DFT results

When a cesium substitutional on barium in rocksalt BaO is calculated with r2SCAN, against HSE06's band edges, the dopant acceptor level above the valence-band top is 0.59 eV and the defect's deepest level, from the nearer band edge is 0.59 eV.